{"formula": "ZnNi3(P2O7)2", "sg": "P21/c", "xc": "r2SCAN+U", "volume [Å³/atom]": 10}
{"formula": "C19H13Br2N3O2", "sg": "C2/c", "xc": "r2SCAN+rVV10 shifted to the HSE06 gap", "onset of direct absorption at 1 per μm [eV]": 3.56, "computed onset above band gap [eV]": 0.06, "onset of direct absorption at 10 per μm [eV]": 3.71, "direct absorption at 589 nm [per μm]": 0.00, "efficiency of an ideal solar cell 0.5 μm thick by direct absorption [%]": 1.1}
{"formula": "CuV2Te2O10", "sg": "P-1", "xc": "r2SCAN", "bulk over shear modulus": 1.44, "longitudinal sound speed [km/s]": 4.79, "transverse sound speed [km/s]": 2.87, "mean sound speed [km/s]": 3.18, "Debye temperature [K]": 415, "minimum lattice thermal conductivity [W/(m K)]": 1.1}
{"formula": "La3Pd2Pt2Ge4", "sg": "Immm", "xc": "r2SCAN", "mean interband ε2 from 800 to 2500 nm": 30}
{"formula": "CsRb2KAu4", "sg": "R-3m", "xc": "r2SCAN + spin-orbit coupling", "valence spin splitting [meV]": 0.00, "valence spin splitting coefficient α [eV Å]": 0.00, "conduction spin splitting [meV]": 0.00, "conduction spin splitting coefficient α [eV Å]": 0.00}
{"formula": "intermetallic ScPt2Zn2Ga2", "sg": "R-3m", "xc": "r2SCAN", "formation energy [eV/atom]": -0.7}
{"formula": "La3Rh3Te4", "sg": "I-43d", "xc": "r2SCAN", "plasma frequency [eV]": 1.15, "rms Fermi velocity [×10⁵ m/s]": 1.00, "resistivity times mean free path [×10⁻¹⁶ Ω m²]": 41.4}
{"formula": "Cu2Mg3(PO4)3", "sg": "C2/c", "xc": "r2SCAN", "distance to the next valence band of its spin [eV]": 0.47}
{"formula": "lithium lanthanum nickel silicide LiLa2Ni4Si3", "sg": "P-4m2", "xc": "r2SCAN", "computed band gap [eV]": 0.0}
{"formula": "titanium gold oxide Ti3AuO", "sg": "Cmcm", "xc": "r2SCAN", "nearest neighbours (Ti–O) [Å]": 2.08, "nearest neighbours (Ti–Au) [Å]": 2.71}
{"formula": "intermetallic Ta2Fe3Ir", "sg": "P63/mmc", "xc": "r2SCAN", "permittivity at 633 nm (ε1)": -0.69, "permittivity at 633 nm (ε2)": 29}
{"formula": "Ba6As3P", "sg": "P21/c", "xc": "r2SCAN+rVV10", "mean Bader basin volume (Ba) [Å³]": 33.4, "mean Bader basin volume (As) [Å³]": 51.8, "mean Bader basin volume (P) [Å³]": 43.9}
{"formula": "Zn4P6N12S", "sg": "I-43m", "xc": "r2SCAN shifted to the HSE06 gap", "refractive index at long wavelengths": 2.00, "electronic permittivity": 4.00, "refractive index at 589 nm": 2.03, "Abbe number": 45, "onset of direct absorption at 1 per μm [eV]": 6.13, "computed onset above band gap [eV]": 0.30}
{"formula": "strontium calcium indium nitride SrCaInN", "sg": "Cmcm", "xc": "r2SCAN", "plasma frequency [eV]": 2.57, "rms Fermi velocity [×10⁵ m/s]": 4.65, "resistivity times mean free path [×10⁻¹⁶ Ω m²]": 38.2, "lowest plasma frequency [eV]": 0.58, "highest plasma frequency [eV]": 3.35, "resistivity times mean free path along best axis [×10⁻¹⁶ Ω m²]": 22.7}
{"formula": "Ni8Sn", "sg": "I4/mmm", "xc": "r2SCAN", "computed band gap with spin-orbit coupling [eV]": 0.00}
{"formula": "LaTiAsO2", "sg": "Cmcm", "xc": "r2SCAN", "mean Bader basin volume (La) [Å³]": 18.0, "mean Bader basin volume (Ti) [Å³]": 9.0, "mean Bader basin volume (As) [Å³]": 26.7, "mean Bader basin volume (O) [Å³]": 12.8}
{"formula": "intermetallic Ca4IrAu", "sg": "C2/c", "xc": "r2SCAN", "resistivity times mean free path along worst axis [×10⁻¹⁶ Ω m²]": 39.3}
{"formula": "AgNiP4O12", "sg": "C2/c", "xc": "r2SCAN+U", "electron density of states mass [m_e]": 18, "effective density of conduction states at 300 K [per cm³]": 1.9e+21, "distance to the next conduction band of its spin [eV]": 0.00, "hole mass [m_e]": 9.5, "hole density of states mass [m_e]": 5.8, "effective density of valence states at 300 K [per cm³]": 3.5e+20}
{"formula": "sodium indium chromium oxide Na3In2CrO6", "sg": "C2/m", "xc": "r2SCAN+U shifted to the HSE06 gap", "onset of direct absorption at 1 per μm [eV]": 4.63, "computed onset above band gap [eV]": 0.86, "onset of direct absorption at 10 per μm [eV]": 5.13, "direct absorption at 589 nm [per μm]": 0.00, "efficiency of an ideal solar cell 0.5 μm thick by direct absorption [%]": 0.0}
{"formula": "Eu2PdZn", "sg": "Pmc21", "xc": "r2SCAN", "resistivity times mean free path along worst axis [×10⁻¹⁶ Ω m²]": 30.5, "spin polarisation of current [%]": -28}
{"formula": "intermetallic BaCu4Al2", "sg": "I4/mcm", "xc": "r2SCAN", "plasma frequency [eV]": 4.07, "rms Fermi velocity [×10⁵ m/s]": 4.70, "resistivity times mean free path [×10⁻¹⁶ Ω m²]": 15.4, "lowest plasma frequency [eV]": 3.72, "highest plasma frequency [eV]": 4.70, "resistivity times mean free path along best axis [×10⁻¹⁶ Ω m²]": 11.5}
{"formula": "scandium magnesium antimonide Sc6MgSb2", "sg": "P-62m", "xc": "r2SCAN", "permittivity at 633 nm (ε1)": 0.53, "permittivity at 633 nm (ε2)": 12}
{"formula": "Sm2Ir3Ge5", "sg": "Ibam", "xc": "r2SCAN", "resistivity times mean free path along worst axis [×10⁻¹⁶ Ω m²]": 34.2}
{"formula": "potassium niobium oxide KNb8O14", "sg": "Pbam", "xc": "r2SCAN", "states at the Fermi level per eV per atom of its element (Nb 4d)": 0.32, "states at the Fermi level per eV per atom of its element (O 2p)": 0.035}
{"formula": "intermetallic YZrZn10", "sg": "Pmmm", "xc": "r2SCAN", "reflectance (450 nm) [%]": 53, "reflectance (550 nm) [%]": 51, "reflectance (633 nm) [%]": 51, "reflectance (650 nm) [%]": 51}
{"formula": "Rb2SrV3F12", "sg": "C2/m", "xc": "r2SCAN+U", "energy above hull [meV/atom]": 15, "density [g/cm³]": 3.65}
{"formula": "yttrium scandium neptunium oxide YSc2NpO8", "sg": "Cmmm", "xc": "r2SCAN", "electron mass (along a) [m_e]": 42}
{"formula": "copper cobalt oxide Cu5Co19O32", "sg": "Cm", "xc": "r2SCAN+U", "net magnetic moment [μB/atom]": 0.0}
{"formula": "potassium sodium neptunium oxide K3NaNp2O6", "sg": "C2/c", "xc": "r2SCAN", "nearest neighbours (Np–O) [Å]": 2.27, "nearest neighbours (Na–O) [Å]": 2.53, "nearest neighbours (K–O) [Å]": 2.64}
{"formula": "GaSn3", "sg": "Cmcm", "xc": "r2SCAN", "mean Bader charge (Ga) [e]": -0.08, "mean Bader charge (Sn) [e]": 0.03}
{"formula": "lanthanum iron oxide LaFeO3", "sg": "Imma", "xc": "r2SCAN+U", "electrons per atom (filled shells, La 5d)": 1.2, "band centre from the valence band top (filled shells, La 5d) [eV]": -3.04, "electrons per atom (filled shells, La 4f)": 0.2, "band centre from the valence band top (filled shells, La 4f) [eV]": -2.19, "electrons per atom (filled shells, Fe 3d)": 5.7, "band centre from the valence band top (filled shells, Fe 3d) [eV]": -5.51}
{"formula": "intermetallic MgWRh2", "sg": "P4/mmm", "xc": "r2SCAN", "interband ε2 (3 eV)": 17, "interband ε2 (5 eV)": 11}